Calculated properties

Pt4Y3Si6 (P21/m) was studied in r2SCAN, where its N_4d(EF) of Y in states/(eV·Y atom) equals 0.51, its N_5d(EF) of Pt in states/(eV·Pt atom) equals 0.16 and its N_3p(EF) of Si in states/(eV·Si atom) equals 0.26.

BiEu2S4 (Pnma) was studied in r2SCAN, where its N_5d(EF) of Eu in states/(eV·Eu atom) equals 0.072, its N_4f(EF) of Eu in states/(eV·Eu atom) equals 3.45, its N_6s(EF) of Bi in states/(eV·Bi atom) equals 0.030, its N_6p(EF) of Bi in states/(eV·Bi atom) equals 0.035 and its N_3p(EF) of S in states/(eV·S atom) equals 0.19.

ZnNiSc2C (P4/mmm) was studied in r2SCAN, where its N_3d(EF) of Sc in states/(eV·Sc atom) equals 0.71, its N_3d(EF) of Ni in states/(eV·Ni atom) equals 0.60, its N_3d(EF) of Zn in states/(eV·Zn atom) equals 0.008 and its N_2p(EF) of C in states/(eV·C atom) equals 0.22.

Within r2SCAN, Cd8Au5 (I-43m) is found to have a N_5d(EF) of Au in states/(eV·Au atom) of 0.026 and a N_4d(EF) of Cd in states/(eV·Cd atom) of 0.002.

InAu6SrSb2 (Cmcm) was studied in r2SCAN, where its N_4d(EF) of Sr in states/(eV·Sr atom) equals 0.20, its N_5d(EF) of Au in states/(eV·Au atom) equals 0.068, its N_5s(EF) of In in states/(eV·In atom) equals 0.069, its N_5p(EF) of In in states/(eV·In atom) equals 0.53, its N_5s(EF) of Sb in states/(eV·Sb atom) equals 0.021 and its N_5p(EF) of Sb in states/(eV·Sb atom) equals 0.32.

CuIr8Y3 (R3m) was studied in r2SCAN, where its N_4d(EF) of Y in states/(eV·Y atom) equals 0.22, its N_5d(EF) of Ir in states/(eV·Ir atom) equals 1.07 and its N_3d(EF) of Cu in states/(eV·Cu atom) equals 0.13.

Ir2TiCaGe (I-4m2) was studied in r2SCAN, where its N_3d(EF) of Ca in states/(eV·Ca atom) equals 0.46, its N_3d(EF) of Ti in states/(eV·Ti atom) equals 0.87, its N_5d(EF) of Ir in states/(eV·Ir atom) equals 0.38, its N_4s(EF) of Ge in states/(eV·Ge atom) equals 0.053 and its N_4p(EF) of Ge in states/(eV·Ge atom) equals 0.50.

Mg6LaBa (Amm2) was studied in r2SCAN, where its N_5d(EF) of Ba in states/(eV·Ba atom) equals 2.45, its N_5d(EF) of La in states/(eV·La atom) equals 2.59 and its N_4f(EF) of La in states/(eV·La atom) equals 0.12.

NiBiSe (Pmn21) was studied in r2SCAN, where its N_6s(EF) of Bi in states/(eV·Bi atom) equals 0.064, its N_6p(EF) of Bi in states/(eV·Bi atom) equals 0.24, its N_3d(EF) of Ni in states/(eV·Ni atom) equals 0.73 and its N_4p(EF) of Se in states/(eV·Se atom) equals 0.33.

Au3Al2 (Pnma) was studied in r2SCAN, where its N_5d(EF) of Au in states/(eV·Au atom) equals 0.052 and its N_3p(EF) of Al in states/(eV·Al atom) equals 0.26.

Within r2SCAN, BaAg2Ga (P63/mmc) is found to have a N_5d(EF) of Ba in states/(eV·Ba atom) of 0.63, a N_4d(EF) of Ag in states/(eV·Ag atom) of 0.078, a N_4s(EF) of Ga in states/(eV·Ga atom) of 0.050 and a N_4p(EF) of Ga in states/(eV·Ga atom) of 0.97.

RuYSi (Pnma) was studied in r2SCAN, where its N_4d(EF) of Y in states/(eV·Y atom) equals 0.75, its N_4d(EF) of Ru in states/(eV·Ru atom) equals 0.84 and its N_3p(EF) of Si in states/(eV·Si atom) equals 0.51.

Rh9RuMn2 (P4/mmm) was studied in r2SCAN, where its N_3d(EF) of Mn in states/(eV·Mn atom) equals 0.51, its N_4d(EF) of Ru in states/(eV·Ru atom) equals 1.33 and its N_4d(EF) of Rh in states/(eV·Rh atom) equals 0.96.

Ag2Sb3S6 (C2/m) was studied in r2SCAN, where its N_4d(EF) of Ag in states/(eV·Ag atom) equals 0.23, its N_5s(EF) of Sb in states/(eV·Sb atom) equals 0.27, its N_5p(EF) of Sb in states/(eV·Sb atom) equals 0.048 and its N_3p(EF) of S in states/(eV·S atom) equals 0.52.

Al6Cu3Rh (P3m1) was studied in r2SCAN, where its N_4d(EF) of Rh in states/(eV·Rh atom) equals 0.17, its N_3d(EF) of Cu in states/(eV·Cu atom) equals 0.042 and its N_3p(EF) of Al in states/(eV·Al atom) equals 0.16.

SrRu2B2 (I4/mmm) was studied in r2SCAN, where its N_4d(EF) of Sr in states/(eV·Sr atom) equals 0.29, its N_4d(EF) of Ru in states/(eV·Ru atom) equals 0.69 and its N_2p(EF) of B in states/(eV·B atom) equals 0.11.

Ag4Ca5Ge (P4/mmm) was studied in r2SCAN, where its N_3d(EF) of Ca in states/(eV·Ca atom) equals 0.61, its N_4d(EF) of Ag in states/(eV·Ag atom) equals 0.027, its N_4s(EF) of Ge in states/(eV·Ge atom) equals 0.033 and its N_4p(EF) of Ge in states/(eV·Ge atom) equals 0.46.

Y3Pt4Ga7 (C2/m) was studied in r2SCAN, where its N_4d(EF) of Y in states/(eV·Y atom) equals 0.62, its N_5d(EF) of Pt in states/(eV·Pt atom) equals 0.23, its N_4s(EF) of Ga in states/(eV·Ga atom) equals 0.046 and its N_4p(EF) of Ga in states/(eV·Ga atom) equals 0.36.

Y2CoZn (P4/mmm) was studied in r2SCAN, where its N_4d(EF) of Y in states/(eV·Y atom) equals 0.63, its N_3d(EF) of Co in states/(eV·Co atom) equals 0.25 and its N_3d(EF) of Zn in states/(eV·Zn atom) equals 0.013.

Within r2SCAN, Sn5Ga2Au4 (C2/m) is found to have a N_5d(EF) of Au in states/(eV·Au atom) of 0.087, a N_4s(EF) of Ga in states/(eV·Ga atom) of 0.11, a N_4p(EF) of Ga in states/(eV·Ga atom) of 0.35, a N_5s(EF) of Sn in states/(eV·Sn atom) of 0.080 and a N_5p(EF) of Sn in states/(eV·Sn atom) of 0.46.

HfZrNi (Ima2) was studied in r2SCAN, where its N_5d(EF) of Hf in states/(eV·Hf atom) equals 0.89, its N_4d(EF) of Zr in states/(eV·Zr atom) equals 0.90 and its N_3d(EF) of Ni in states/(eV·Ni atom) equals 0.34.

Within r2SCAN, In3Pd2RuMg3 (P-62m) is found to have a N_4d(EF) of Ru in states/(eV·Ru atom) of 0.57, a N_4d(EF) of Pd in states/(eV·Pd atom) of 0.14, a N_5s(EF) of In in states/(eV·In atom) of 0.066 and a N_5p(EF) of In in states/(eV·In atom) of 0.45.

RhCa3C4 (C2/m) was studied in r2SCAN, where its N_3d(EF) of Ca in states/(eV·Ca atom) equals 0.26, its N_4d(EF) of Rh in states/(eV·Rh atom) equals 0.19 and its N_2p(EF) of C in states/(eV·C atom) equals 0.21.

Within r2SCAN, SnCu2Pa (P63/mmc) is found to have a N_6d(EF) of Pa in states/(eV·Pa atom) of 0.17, a N_5f(EF) of Pa in states/(eV·Pa atom) of 1.38, a N_3d(EF) of Cu in states/(eV·Cu atom) of 0.026, a N_5s(EF) of Sn in states/(eV·Sn atom) of 0.011 and a N_5p(EF) of Sn in states/(eV·Sn atom) of 0.064.